Computed values

Q: What does HSE06 on r²SCAN geometries give for a Zn atom (bonded to 4 O; 3.40 Å from the defect) at an O vacancy holding one H (charge +1; as H on metal; the missing O was bonded to 2 In and 1 Zn; nearest metals Zn at 2.1 Å, In at 2.1 Å, In at 2.1 Å, Ga at 3.0 Å and Zn at 3.5 Å) in amorphous InGaZnO4 cooled from the melt at 3 K/ps (remark: such values missed their lab check; a learned potential made the glass)?
A: The QCC C_Q for Zn-67 is -27.3 MHz.